rhombohedral LiTbS2 (space group R-3m) by r²SCAN -> modulus of rigidity 31 GPa, modulus of elasticity 76 GPa
tetragonal Cu4ZrS4 (space group I-42m) by HSE -> computed band-gap energy 2.82 eV
Na2ZnSi2O6 (space group Fdd2) by r²SCAN -> high-frequency dielectric constant ε∞ (r2SCAN) 2.50
defect chalcopyrite mercury thiogallate (space group I-4), (102) facet by r2SCAN+rVV10 (remark: from the mean of two faces 0.3 eV apart) -> semi-local DFT ionization potential (IP) 6.71 eV, electron affinity (semilocal DFT) 4.64 eV